First-principles data

compound; symmetry; functional; average QTAIM charge of Ag [e]; average QTAIM charge of C [e]; average QTAIM charge of As [e]; average QTAIM charge of O [e]; average QTAIM charge of N [e]; average QTAIM charge of H [e]
C12H9Ag3As2N2O12; P-1; r2SCAN+rVV10; 0.66; 0.10; 2.50; -0.96; 0.30; 0.31